Calculated properties

r2SCAN run on ordered Mg₀.₅Cd₀.₅Te in Cm finished: volume = 34 Å³ per atom